First-principles data

subsurface interstitial P under the Mo/Si-terminated tetragonal MoSi2(110) surface (1.9 P atoms/nm², most stable site 2.15 to 4.3 Å deep) was studied in rev-vdW-DF2 (remark: metastable, as a structure with a displaced host atom lies over 1 eV lower), where its frozen-host frequency of the lowest-lying of the three vibrational modes of the phosphorus atom equals 201 cm⁻¹, its P vib. freq. (fixed host, 2nd highest of 3 modes) equals 332 cm⁻¹ and its highest of three vibrational eigenfrequencies with only the P atom free to move equals 570 cm⁻¹.
Within rev-vdW-DF2, atomic P on the Si-terminated IrSi(011) surface (axes b < a < c, 1.3 P atoms/nm², most stable site) is found to have a frozen-host frequency of the lowest-lying of the three vibrational modes of the phosphorus atom of 176 cm⁻¹, a P vib. freq. (fixed host, 2nd highest of 3 modes) of 220 cm⁻¹ and a highest of three vibrational eigenfrequencies with only the P atom free to move of 319 cm⁻¹.